{"compound": "Al3Cr2Cu5O10", "space_group": "C2/m", "method": "r²SCAN+U", "cell volume per atom [Å3/atom]": 10.3}
{"compound": "Fe2O5Zr", "space_group": "C2/c", "method": "r2SCAN", "E_form [eV per atom]": -2.37}
{"compound": "Cu4Ge2ScSi2Y3", "space_group": "Cmc2_1", "method": "r²SCAN+rVV10", "rigidity modulus [GPa]": 64, "Young's modulus [GPa]": 158}
{"compound": "F4Mo", "space_group": "P2_1/c", "method": "r²SCAN+U+rVV10", "remark": "the magnetic order is undecided", "largest atom-resolved magnetic moment [μB]": 1.04, "J_s [T]": 0.36, "energy advantage of parallel spin alignment over the best alternative arrangement [meV per magnetic atom]": 0.0}